Calculated properties

As measured, O2 Ti1 (anatase, I41/amd) has a hole mass of 0.8 m_e. With PBEsol, we obtain for O2 Ti1 in P6222 (remark: doubtful) a hole effective mass (harmonic mean over directions) of 1.694 m_0.
Calculations on Li4TiO4 in Cmcm (-1% uniaxial strain along [001]) with LDA (remark: doubtful) yield a hole effective mass (harmonic mean over directions) of 2.304 m_0.
With PBEsol, we obtain for Ba1 Hf2 O6 Sr1 in P4/mmm (biaxially strained by +2% in the (100) plane, cell otherwise fixed) (remark: doubtful) a hole effective mass (harmonic mean over directions) of 1.226 m_0 and a strain energy per atom of 13.80 meV per atom.
With PBEsol, we obtain for Hf1 O9 Pb3 Sn1 Zr1 in Pm (+1% [100] uniaxial strain) a hole effective mass (harmonic mean over directions) of 0.762 m_0, a strain energy per atom of 0.572 meV per atom and a uniaxial stress (+ tensile, − compressive) of 1.525 GPa.
With r2SCAN, we obtain for sinoite (Si2N2O) (-3% (010) biaxial strain) (remark: doubtful) a hole effective mass (harmonic mean over directions) of 3.617 m_0.
Calculations on LuTaO4 in P-4m2 with LDA (remark: doubtful) yield a hole effective mass (harmonic mean over directions) of 1.263 m_0.
Calculations on Bi1 Sb1 Se2 Te1 in P2/m with LDA (remark: doubtful: the gap is so narrow that the bands may be inverted) yield a hole effective mass (harmonic mean over directions) of 0.082 m_0.
With rev-vdW-DF2, we obtain for Si2 Sn1 in Imm2 (applied [010]–[001] shear of +1.12%) a hole effective mass (harmonic mean over directions) of 0.128 m_0, a strain energy per atom of 0.532 meV per atom and a τ of 0.603 GPa.
Calculations on GeSi3O8 in P3 with PW91 yield a hole effective mass (harmonic mean over directions) of 1.834 m_0.
With PBE, we obtain for alpha-Ge3N4 (-2.4% (0001) biaxial strain) (remark: doubtful) a hole effective mass (harmonic mean over directions) of 1.516 m_0 and a strain energy per atom of 16.11 meV per atom.
Calculations on Cr1 O3 in Ama2 (-2.4% (001) biaxial strain) with r2SCAN+rVV10 (remark: doubtful) yield a hole effective mass (harmonic mean over directions) of 2.336 m_0.
With r2SCAN, we obtain for KAlHf2O6 in Amm2 (remark: doubtful) a hole effective mass (harmonic mean over directions) of 2.164 m_0.
Calculations on ordered Ge0.25Si0.75C in P3m1 with PBE yield a hole effective mass (harmonic mean over directions) of 0.608 m_0.
With PBEsol, we obtain for ordered Ge1.5Si1.5N4 in C2 (-2% (100) biaxial strain) (remark: doubtful) a hole effective mass (harmonic mean over directions) of 1.317 m_0 and a strain energy per atom of 7.684 meV per atom.
With PBE, we obtain for ScTaO4 in P21 (+1% uniaxial strain along [100], other dimensions held) (remark: doubtful) a hole effective mass (harmonic mean over directions) of 3.106 m_0.
With GLLB-SC, we obtain for Bi2 Se1 Te2 in R3m a hole effective mass (harmonic mean over directions) of 0.119 m_0.
Calculations on Al1 B2 N3 in Cm (biaxially strained by +2.4% in the (001) plane, cell otherwise fixed) with rev-vdW-DF2 yield a hole effective mass (harmonic mean over directions) of 1.091 m_0, a strain energy per atom of 23.89 meV per atom and an average in-plane stress (tensile positive) of 17.24 GPa.
With r2SCAN, we obtain for TiRuTe in F-43m (+4.5% biaxial strain in the (111) plane) a hole effective mass (harmonic mean over directions) of 0.550 m_0, a strain energy per atom of 49.91 meV per atom and an average in-plane stress (tensile positive) of 8.951 GPa.
With r2SCAN, we obtain for Al1 Cd1 In1 Te4 in I-4 a hole effective mass (harmonic mean over directions) of 0.310 m_0.
With r2SCAN, we obtain for Nb2 O6 Sr1 in P4/mmm (+1.5% (001) biaxial strain) (remark: doubtful) a hole effective mass (harmonic mean over directions) of 1.488 m_0.
Calculations on cubic KBH4 in F-43m with PBE yield a hole effective mass (harmonic mean over directions) of 1.678 m_0.
With PBE, we obtain for Cs1 H4 Li1 O5 S1 in Cm (+3% (001) biaxial strain) (remark: doubtful) a hole effective mass (harmonic mean over directions) of 3.419 m_0.
Calculations on Ge1 O8 Si2 Sn1 in P1 (+1% (001) biaxial strain) with PBE (remark: doubtful) yield a hole effective mass (harmonic mean over directions) of 2.916 m_0.
Calculations on Li1 O2 Y1 in I41/amd (cell parameters taken from LiInO2) with PBEsol (remark: doubtful) yield a hole effective mass (harmonic mean over directions) of 0.749 m_0.
Calculations on Be1 Se1 Te1 Zn1 in P3m1 with PBEsol yield a hole effective mass (harmonic mean over directions) of 0.291 m_0.
Calculations on ordered In0.5Al0.5P in R3m (+1% (0001) biaxial strain) with r2SCAN yield a hole effective mass (harmonic mean over directions) of 0.333 m_0.
Calculations on ordered Si2.5Ge0.5N4 in Cc with PBE yield a hole effective mass (harmonic mean over directions) of 1.450 m_0.
With PBEsol, we obtain for Pb2AlTaO6 in P4/mmm (+1% biaxial strain in the (001) plane, other dimensions held) a hole effective mass (harmonic mean over directions) of 0.485 m_0.
Calculations on ZnIn2Te4 in I-4 with r2SCAN yield a hole effective mass (harmonic mean over directions) of 0.250 m_0.
Calculations on InAlSb2 in P3m1 with PBEsol yield a hole effective mass (harmonic mean over directions) of 0.085 m_0.
With WC, we obtain for InGaAl2AsP2Sb in Pm (+2.25% shear strain between [001] and [010]) (remark: doubtful: the gap is so narrow that the bands may be inverted) a hole effective mass (harmonic mean over directions) of 0.153 m_0.
With PBEsol, we obtain for Pb2TiSiO6 in Fm-3m a hole effective mass (harmonic mean over directions) of 0.431 m_0, a GH of 110.4 GPa, an E_VRH of 281.0 GPa, an isotropic Poisson ratio (VRH) of 0.273 and a longitudinal sound velocity vl (polycrystalline) of 6.330 km s⁻¹.